Simulation summary

Sr-doped ferroelectric HfO2 (Pca21, 6.25% cation substitution, 3.12% of O sites vacant for charge compensation) with dopants filling adjacent (001) cation planes one after another, Hf30Sr2O62 supercell, zero stress
functional: r2SCAN+rVV10
remark: not checked against measurements
cell parameter a: 5.242 Å
lattice constant b: 5.036 Å
lattice parameter c: 5.094 Å